Relaxed structures from a DFT study of these cases:
- bulk polar (Pca21) ZrO2; stress-free
- bulk bcc Cr; stress-free
- a shorted capacitor of polar (Pca21) ZrO2 (001) between Cr(110) electrodes; 8 cation planes thick, bcc Cr strained to fit the film, abrupt single-domain model

They can include metastable forms, forms that only their symmetry keeps from distorting, and reference structures, such as a clean host or a free molecule. Many lattices were held, and may come from another functional. Learned potentials proposed many of the starting structures, and made any amorphous part.

A periodic stack of film and electrode (75 Cr, 96 O and 48 Zr atoms), relaxed in r2SCAN+rVV10 with its third lattice vector free:
219
Lattice="5.2694 5.0591 0 -5.2694 10.1181 0 -1.2968 1.5286 30.9503" pbc="T T T"
Zr 5.084 4.951 0.006
O -1.908 5.947 0.619
O 0.756 11.574 0.731
O 0.81 1.495 0.768
O 3.405 5.988 0.769
O 0.689 6.599 0.799
O -1.852 11.082 0.808
O -1.28 3.515 1.029
O 1.363 3.996 1.121
O -1.297 8.566 1.099
O -3.92 9.004 1.154
O 1.355 8.986 1.182
O -1.271 13.652 1.179
Zr 0.084 2.558 2.436
Zr -2.562 4.958 2.426
Zr 2.714 4.94 2.488
Zr 0.078 7.651 2.49
Zr -2.564 10.003 2.466
Zr 0.083 12.647 2.467
O -0.795 5.948 3.19
O 4.489 5.954 3.226
O -3.41 6.614 3.212
O 1.842 6.612 3.237
O -3.429 11.663 3.245
O -0.787 11.003 3.254
O -1.513 3.573 3.66
O 1.123 3.92 3.701
O -1.511 8.638 3.712
O -4.15 8.974 3.719
O 1.139 9.011 3.736
O -1.509 13.692 3.73
Zr -0.235 4.947 4.986
Zr -2.869 7.634 5.015
Zr 2.408 7.641 5.003
Zr -0.231 9.996 5.03
Zr -2.87 12.687 5.019
Zr -0.229 15.053 5.013
O 0.637 1.567 5.75
O -2.001 5.937 5.727
O 3.272 5.941 5.738
O 0.631 6.636 5.725
O 0.641 11.689 5.746
O -1.996 11 5.756
O -1.281 3.569 6.245
O 1.349 3.951 6.263
O -1.29 8.619 6.274
O -3.919 9.006 6.277
O 1.35 9 6.28
O -1.283 13.684 6.28
Zr 0.089 2.577 7.545
Zr -2.543 4.941 7.548
Zr 2.73 4.936 7.548
Zr 0.095 7.633 7.553
Zr -2.543 9.998 7.558
Zr 0.095 12.695 7.558
O -0.766 5.927 8.255
O 4.502 5.934 8.271
O -3.401 6.642 8.269
O 1.866 6.636 8.263
O -0.767 10.994 8.274
O -3.404 11.7 8.269
O -1.488 3.562 8.805
O 1.152 3.946 8.815
O -1.481 8.625 8.822
O -4.117 9.008 8.83
O 1.15 9.008 8.819
O -1.48 13.684 8.825
Zr -0.232 4.934 10.082
Zr 2.402 7.629 10.088
Zr -2.869 7.651 10.099
Zr -0.234 9.996 10.098
Zr -2.864 12.698 10.09
Zr -0.234 15.053 10.099
O 0.629 1.587 10.8
O -2.016 5.927 10.779
O 3.259 5.917 10.789
O 0.613 6.647 10.782
O -2.016 10.985 10.794
O 0.634 11.704 10.811
O -1.292 3.562 11.351
O 1.346 3.954 11.364
O -1.297 8.622 11.369
O -3.929 9.015 11.385
O 1.333 9.005 11.351
O -1.289 13.675 11.377
Zr 0.111 2.572 12.618
Zr 2.744 4.928 12.634
Zr -2.559 4.951 12.594
Zr 0.096 7.636 12.625
Zr -2.534 10.021 12.645
Zr 0.106 12.693 12.647
O -0.781 5.922 13.314
O 4.526 5.916 13.305
O 1.893 6.669 13.256
O -0.725 10.95 13.278
O -3.383 11.731 13.341
O -3.375 6.659 13.353
O -1.485 3.572 13.891
O 1.162 3.959 13.915
O -1.473 8.599 13.93
O -4.099 9.032 13.946
O 1.168 9.027 13.903
O -1.463 13.668 13.941
Zr -0.285 4.908 15.121
Zr 2.381 7.636 15.137
Zr -2.924 7.691 15.211
Zr -0.274 9.95 15.163
Zr -2.904 12.769 15.238
Zr -0.255 15.082 15.181
O 0.639 6.624 15.689
O -1.929 11.078 15.739
O 3.252 5.959 15.772
O 0.742 11.573 15.838
O -4.619 11.703 15.875
O -1.813 6.152 16.111
O -1.4 3.605 16.468
O 1.227 4.144 16.467
O -1.475 8.72 16.51
O 1.168 8.886 16.506
O -4.064 8.961 16.538
O -1.35 13.773 16.505
Zr -0.236 7.385 17.452
Zr -2.716 4.859 17.633
Zr -2.732 10.195 17.64
Zr -0.103 12.5 17.632
Zr 0.173 2.766 17.714
Zr 2.762 5.001 17.715
O -3.027 12.256 17.852
O 4.303 6.254 18.26
O -0.796 10.629 18.298
O -3.56 6.579 18.414
O 1.611 6.823 18.473
O -0.865 5.65 18.591
Cr -2.909 12.404 19.765
Cr 0.798 5.617 19.912
Cr 3.217 7.087 19.852
Cr -1.008 9.087 19.935
Cr -1.606 4.359 20.034
Cr -3.567 7.764 19.99
Cr 1.12 8.149 19.996
Cr -5.348 10.945 20.007
Cr -1.371 6.797 20.139
Cr 1.441 10.409 20.103
Cr -0.83 11.403 20.13
Cr -0.403 13.706 20.124
Cr 0.441 3.265 20.299
Cr 2.75 4.52 20.294
Cr -3.299 10.012 20.255
Cr -0.168 7.358 21.995
Cr -0.89 2.604 22.115
Cr -0.539 5.009 22.128
Cr -2.638 6.036 22.063
Cr 1.931 6.36 22.053
Cr -2.3 8.383 22.113
Cr 2.278 8.684 22.051
Cr -4.413 9.396 22.148
Cr 0.16 9.739 22.072
Cr -1.959 10.767 22.095
Cr 0.518 12.099 22.096
Cr -1.241 15.478 22.118
Cr 1.575 3.97 22.18
Cr -4.056 11.739 22.178
Cr -1.595 13.072 22.191
Cr -1.76 4.326 24.12
Cr 0.693 5.678 24.136
Cr -1.415 6.689 24.113
Cr -3.528 7.698 24.136
Cr 1.059 8.043 24.11
Cr -1.063 9.057 24.094
Cr 1.401 10.406 24.085
Cr 0.334 3.31 24.196
Cr 3.152 7.022 24.151
Cr -3.179 10.066 24.171
Cr -5.289 11.078 24.206
Cr -0.716 11.405 24.159
Cr -2.829 12.416 24.204
Cr -0.374 13.773 24.19
Cr -2.476 14.797 24.179
Cr -2.664 5.984 26.149
Cr -0.197 7.364 26.095
Cr -2.303 8.36 26.122
Cr 2.273 8.746 26.123
Cr -0.556 5.017 26.185
Cr 1.927 6.334 26.192
Cr -4.409 9.403 26.237
Cr 0.151 9.724 26.151
Cr -1.937 10.724 26.212
Cr -4.04 11.746 26.245
Cr 0.52 12.053 26.176
Cr -1.595 13.125 26.205
Cr -0.899 2.662 26.252
Cr 1.556 4.013 26.276
Cr -1.25 15.473 26.267
Cr -1.417 6.84 28.029
Cr 1.052 8.063 28.008
Cr -0.714 11.488 28.144
Cr 0.262 3.337 28.218
Cr 3.04 7.086 28.235
Cr -3.477 7.715 28.199
Cr -3.087 9.956 28.181
Cr -0.322 13.678 28.208
Cr -1.849 4.352 28.333
Cr 0.673 5.772 28.317
Cr -1.069 9.089 28.316
Cr 1.403 10.423 28.278
Cr -2.415 14.694 28.348
Cr -5.255 11.163 28.36
Cr -2.891 12.412 28.351
O -0.085 7.381 29.425
O -0.399 4.637 29.591
O 2.16 5.823 29.628
O -0.157 10.301 29.595
O -0.756 14.916 29.642
O -3.577 10.999 29.675
Zr -4.192 9.133 30.839
Zr 1.184 4.085 30.928
Zr -1.506 6.512 30.862
Zr 1.088 9.072 30.942
Zr -1.567 11.538 30.869
